{"formula": "gaseous Ge(vinyl)", "case": "name: vinylgermanium", "xc": "ωB97M-V without VV10//ωB97X-D3(BJ)", "dipole moment [D]": 0.84}